Computed values

a V_O+NH defect near the interface of a GeO<sub>2</sub> layer on Ge(001) (0.4 angstroms inside the GeO<sub>2</sub> (amorphous) from interface 1) was studied in HSE06 (remark: one site in one model; shallow levels aren't counted), where its stable charge across the gap of Ge equals 0.00 e.